Simulation summary

Task: estimate the HSE06 on r2SCAN geometries result for an In atom (bonded to 5 O; 3.90 Å from the defect) at an O vacancy holding one H (charge -1; as H on metal; the missing O was bonded to 1 In and 2 Ga; nearest metals Ga at 1.8 Å, In at 2.1 Å, Ga at 2.7 Å, In at 3.2 Å and Zn at 3.3 Å) in amorphous In-Ga-Zn-O (In:Ga:Zn = 2:1:1) (remark: such values missed their lab check, which had only other elements; a learned potential made the glass; it may ionize in a larger cell; metals trap two of the electrons, and in HSE06 such forms are almost never as stable as charge +1; includes a lasting rearrangement of the glass).
Answer: C_Q(¹¹⁵In) -274 MHz

Q: What does HSE06 on r2SCAN geometries give for an In atom (bonded to 6 O at 2.10 to 2.39 Å) in amorphous In-Ga-Zn oxide (In:Ga:Zn = 4:2:3) (defect-free, quenched sample 4) (remark: such values missed their lab check, which had only other elements; a learned potential made the glass)?
A: The C_Q(¹¹⁵In) is -159 MHz.